Computed values

splitting of surface-bound Al(CH₃CH(CH₂)CH₃)Br into adsorbed Al(CH₃CH(CH₂)CH₃) and one bromine adatom on an Al₃Ti(110) slab terminated by aluminum
functional: r2SCAN+rVV10//rev-vdW-DF2
remark: the same calculation in rev-vdW-DF2 missed its lab check; the top lies below the separated reactants or products
ETS − EIS, with the adsorbed reactant as initial state: 0.17 eV